First-principles data

Within CCSD(T)//ωB97X-D3(BJ), the protonolysis reaction Pt(CH3)Cl(CO)2(g) + HCl(g) → PtCl2(CO)2(g) + CH4(g) (remark: the same calculation in ωB97M-V missed its lab check on transition metals' reaction enthalpies) is found to have a reaction enthalpy at 298 K of -59.4 kJ/mol. Within PW6B95-D3(BJ)//ωB97X-D3(BJ), the protonolysis reaction Ti(CH3O)3I(g) + CH3OH(g) → Ti(CH3O)4(g) + HI(g) (remark: the same calculation in ωB97M-V missed its lab check on transition metals' reaction enthalpies) is found to have a reaction enthalpy at 298 K of 27.9 kJ/mol. the gas-phase abstraction Rh(EtCp)(CO)2 + H → Rh(cyclo[C(CH2CH2)CHCHCHCH])(CO)2 + H2 was studied in PBE0-D3(BJ)//ωB97X-D3(BJ) (remark: the same calculation in ωB97M-V missed its lab check on transition metals' reaction enthalpies), where its reaction enthalpy at 298 K equals -6.2 kJ/mol. the gas-phase ligand-exchange reaction Pt(CH3)2(CO)2 + AlH3 → PtH(CH3)(CO)2 + AlH2(CH3) was studied in PBE0-D3(BJ)//ωB97X-D3(BJ) (remark: not checked against measurements), where its reaction enthalpy at 298 K equals -46.7 kJ/mol. the gas-phase protolysis Ru(acac)2(CO)2 + N2H4 → Ru(NH2NH)(acac)(CO)2 + Hacac (Hacac: acetylacetone (enol), acac: acetylacetonate) was studied in PBE0-D3(BJ)//ωB97X-D3(BJ) (remark: the same calculation in ωB97M-V missed its lab check on transition metals' reaction enthalpies), where its reaction enthalpy at 298 K equals 56.5 kJ/mol. Within PBE0-D3(BJ)//ωB97X-D3(BJ), the reaction NiCl2 + CH3C(O)OH → Ni(CH3C(O)O)Cl + HCl in the gas phase (remark: the same calculation in ωB97M-V missed its lab check on transition metals' reaction enthalpies) is found to have a reaction enthalpy at 298 K of -0.8 kJ/mol. Within PBE0-D3(BJ)//ωB97X-D3(BJ), the gas-phase ligand exchange RhCl3 + Si(CH3)3(N(CH3)2) → Rh(N(CH3)2)Cl2 + SiCl(CH3)3 (remark: not checked against measurements; a ground state's spin is unsure) is found to have a reaction enthalpy at 298 K of -113.1 kJ/mol. the gas-phase protolysis ScCp2Cl + HI → ScCp2I + HCl was studied in ωB97M-V//ωB97X-D3(BJ) (remark: this method missed its lab check on transition metals' reaction enthalpies), where its reaction enthalpy at 298 K equals 2.5 kJ/mol, its Gibbs energy of reaction at 100 °C and 1 bar equals 5.4 kJ/mol, its Gibbs energy of reaction at 200 °C and 1 bar equals 6.4 kJ/mol, its Gibbs energy of reaction at 300 °C and 1 bar equals 7.4 kJ/mol and its Gibbs energy of reaction at 400 °C and 1 bar equals 8.5 kJ/mol. the protonolysis reaction Al(CH3)2Cl(g) + CH3CH2OH(g) → Al(CH3CH2O)(CH3)2(g) + HCl(g) was studied in r2SCAN-D4//ωB97X-D3(BJ), where its reaction enthalpy at 298 K equals 28.1 kJ/mol. Within PW6B95-D3(BJ)//ωB97X-D3(BJ), the gas-phase abstraction Mo(PhMe)2 + H → Mo(cyclo[C(CH2)CHCHCHCHCH])(PhMe) + H2 (remark: the same calculation in ωB97M-V missed its lab check on transition metals' reaction enthalpies) is found to have a reaction enthalpy at 298 K of -59.9 kJ/mol. Within ωB97M-V//ωB97X-D3(BJ), the gas-phase reaction Mo(N(CH3)2)4 + cyclo[OSiH2OSiH2] → Mo(OSiH2OSiH2N(CH3)2)(N(CH3)2)3 (second reactant: a molecular model of a siloxane ring of two Si; surface modeled: silica) (remark: not checked against measurements) is found to have a reaction enthalpy at 298 K of -134.1 kJ/mol, a Gibbs energy of reaction at 100 °C and 1 bar of -76.3 kJ/mol, a Gibbs energy of reaction at 200 °C and 1 bar of -59.9 kJ/mol, a Gibbs energy of reaction at 300 °C and 1 bar of -43.5 kJ/mol and a Gibbs energy of reaction at 400 °C and 1 bar of -27.1 kJ/mol. Within PBE0-D3(BJ)//ωB97X-D3(BJ), the oxidative addition W(CO)5(g) + HBr(g) → WHBr(CO)5(g) (remark: the same calculation in ωB97M-V missed its lab check on transition metals' reaction enthalpies; the path may end in a higher isomer of the product) is found to have a reaction enthalpy at 298 K of -113.4 kJ/mol. Within CCSD(T)//ωB97X-D3(BJ), the protonolysis reaction MoCl2F4(g) + HCl(g) → MoCl3F3(g) + HF(g) (remark: the same calculation in ωB97M-V missed its lab check on transition metals' reaction enthalpies) is found to have a reaction enthalpy at 298 K of 16.0 kJ/mol. the protonolysis reaction Rh(NH2)F5(g) + NH3(g) → Rh(NH2)2F4(g) + HF(g) was studied in r2SCAN-D4//ωB97X-D3(BJ) (remark: the same calculation in ωB97M-V missed its lab check on transition metals' reaction enthalpies; spin-contaminated), where its reaction enthalpy at 298 K equals -104.9 kJ/mol. the gas-phase protolysis Hf(N(CH3)2)3Cp + HCOOH → Hf(N(CH3)2)3(HCOO) + CpH was studied in PBE0-D3(BJ)//ωB97X-D3(BJ) (remark: the same calculation in ωB97M-V missed its lab check on transition metals' reaction enthalpies), where its reaction enthalpy at 298 K equals -21.1 kJ/mol. the gas-phase ligand exchange TaH3Cp2 + Al(CH3)3 → TaH3(CH3)Cp + Al(CH3)2Cp was studied in r2SCAN-D4//ωB97X-D3(BJ) (remark: not checked against measurements), where its reaction enthalpy at 298 K equals 181.2 kJ/mol.